We ran r2SCAN+rVV10 on the reaction InMe3 → InMe2* + Me* (dissociative adsorption) on Ru(0001), with a quarter layer of O in hcp hollows (2×2) (1.01 nm² cell) (remark: the saddle covers only a later part of the step; the saddle may be that of another motion) and found that its Bader charge of reacting Ru (TS) is 0.07 e, its Bader charge of reacting O (TS) is -1.08 e, its Bader charge of reacting In (TS) is 1.35 e and its Bader charge of reacting C (TS) is -0.35 e.